Calculated properties

| Compound | Symmetry | Case | Functional | Remark | Result |
|---|---|---|---|---|---|
| ZnGaInO$_4$ | P2/m | $\mathrm{H_{i}}$–$\mathrm{Va_{In}}$, ordered alloy structure | HSE | v_In–H_i(+2) can rearrange into a lower defect; the host may rearrange around v_In–H_i(+2); the host may rearrange around v_In–H_i(+1) | transition level above valence band (+2/+1) 0.15 eV; transition level below conduction band (+2/+1) 2.83 eV |
| SrCo2Al9 | P6/mmm | (11-20) surface, ending in half a plane of Al over 2 Al and SrCo2Al3 | r²SCAN | - | surface energy 1.53 J/m2 |
| Al$_3$RhNb$_2$(10$\bar{1}$1) | P6$_3$/mmc | 2 Al termination above Nb | r²SCAN | - | work function 4.27 eV |
| X1-Lu$_2$SiO$_5$ | - | - | r²SCAN | - | nearest neighbours (Si–O) 1.61 Å; nearest neighbours (Lu–O) 2.17 Å |
| α-quartz SiO2 | P3221 | C on O's site next to interstitial Cu | HSE | C_O–Cu_i(+3) may not be converged; the host may rearrange around C_O–Cu_i(+3); shallow levels aren't counted | highest stable charge 3 e |
| NbAlBa$_2$O$_6$ | Fm$\bar{3}$m | point defect $\mathrm{F_{O}}$ | HSE | further charges may be stable | transition level above valence band (+1/0) 3.78 eV; transition level below conduction band (+1/0) 0.71 eV |
| filled skutterudite Ru$_4$ThP$_{12}$(211) | - | Ru (out of ThRu$_2$) termination above P | r²SCAN | - | work function 4.38 eV |
| chalcopyrite CdGeAs$_2$ | - | point defect $\mathrm{H_{i}}$ | HSE | - | transition level above valence band (+1/0) 0.52 eV; transition level below conduction band (+1/0) 0.00 eV |
| Ag$_3$F$_4$ | R$\bar{3}$m | - | r2SCAN+rVV10 | - | formation energy -1.16 eV/atom |
| (Bi$_{0.375}$Sb$_{0.625}$)$_2$S$_3$ | Pnma | random-alloy phase | HSE | - | calculated band gap 1.96 eV |
| Cu$_2$Hg$_{0.75}$Fe$_{0.25}$SiS$_4$ | Pmn2$_1$ | random-alloy phase | r²SCAN | - | mixing energy 2.8 meV/atom; interaction parameter 0.121 eV per shared site; net spin moment 0.00 μB/atom; density 4.92 g/cm³; volume above Vegard's law 0.0 % |
| MgBa$_2$As$_2$ | Cmc2$_1$ | point defect $\mathrm{La_{Ba}}$, at (0, 0.04, 0), Wyckoff 4a | r2SCAN+rVV10 with HSE06 band edges | - | transition level above valence band (+1/0) 1.44 eV; transition level below conduction band (+1/0) 0.02 eV |
| Ag2BeGeSe4 | I-4 | V on Ge's site | r2SCAN with HSE06 band edges | - | zero phonon line (hole capture at charge -1) 0.94 eV; relaxation energy (hole capture at charge -1) 0.14 eV; mean phonon energy (hole capture at charge -1) 31 meV; lower bound on the Huang Rhys factor (hole capture at charge -1) 4.5; classical barrier to nonradiative capture (hole capture at charge -1) 1.16 eV; emission peak if radiative (hole capture at charge -1) 0.81 eV |
| ZnYAsO | P4/nmm | point defect $\mathrm{Zr_{Y}}$, under the most favorable growth conditions for the defect | r2SCAN with HSE06 band edges | further charges may be stable | formation energy with Fermi level in mid gap 0.91 eV |
| 4H-SiC | P6$_3$mc | $\mathrm{Va_{C}}$–$\mathrm{O_{C}}$ | HSE | - | binding energy (positive if they attract) (Fermi level at the valence band's top) -1.59 eV; binding energy (positive if they attract) (Fermi level at mid-gap) 1.28 eV; binding energy (positive if they attract) (Fermi level at the conduction band's bottom) 2.04 eV; binding energy (positive if they attract) (between neutral defects) 2.74 eV |
| TaAs(001) | I4$_1$md | Ta termination above As | r²SCAN | - | work function 4.25 eV |
| polar orthorhombic HfO$_2$ | Pca2$_1$ | $\mathrm{Ti_{Hf}}$–$\mathrm{Si_{Hf}}$ | PBE0 | - | transition level above valence band (+1/0) 1.24 eV; transition level above valence band (0/-1) 4.28 eV; transition level above valence band (-1/-2) 5.53 eV; transition level above valence band (-2/-3) 5.61 eV |
| BaSr2MgSi2O8 | P-3m1 | (0001) surface, ending in half a plane of BaO2 over Si | r²SCAN | - | filled surface states above valence top 0.24 eV; empty surface states below conduction bottom 1.05 eV; tensile surface stress averaged over directions 1.0 N/m |
| C9H6DyN3O7 | P-1 | - | r2SCAN+rVV10 | 4f levels left out | calculated least direct gap 2.39 eV |
| Bi3SbTe6 | P21/m | (10-2) surface, ending in Te over Te and SbTe2, from the bulk band edges | r2SCAN+rVV10 | - | electron affinity 4.39 eV |
| Si | - | $\mathrm{B_{i}}$ diffusion, diamond-cubic, singly negative | CCSD(T) embedded in RPA+ | HSE06's gap at that k-point is only 0.35 eV in one structure, and the RPA is unsure at small gaps; The program warned of excitonic_instability and gap_may_close; The program warned of embedding_orbital_count_uncertain, excitonic_instability and gap_may_close | migration barrier (in all three dimensions) 0.57 eV |
| Zn$_2$Sr$_2$O$_2$SeS | P3m1 | point defect $\mathrm{Fe_{Zn}}$, 1c site (2/3, 1/3, 0.26) | r2SCAN with HSE06 band edges | - | unpaired electrons (charge +1) 5; unpaired electrons (charge 0) 4; unpaired electrons (charge -1) 3 |
| ordered MgSe$_{0.2}$S$_{0.8}$(001) | I4/mmm | MgSe termination above MgS, from the bulk band edges | HSE | - | electron affinity 2.63 eV |
| Ba3LaIrO6 | R-3c | (01-12) surface, ending in half a plane of BaLa over O | r²SCAN | The ionisation energy lies outside the usual range, so it may be wrong | surface energy 1.24 J/m2 |